The (11-20) surface of ScAuIn (P-6m2) (4.7 Å film) was studied in r²SCAN+SOC (remark: doubtful), where its density of electronic states g(E) within roughly 0.2 eV on either side of the Fermi level equals 1.166 states/eV per atom.